{"compound": "CdZn3SSe2Te", "space_group": "Cm, #8", "method": "optB88-vdW", "remark": "doubtful: it includes the strain energy of another functional's geometry", "excess enthalpy over a mechanical mixture of Cm Zn4SSe2Te and Cm Cd4SSe2Te [meV per atom]": 8.610}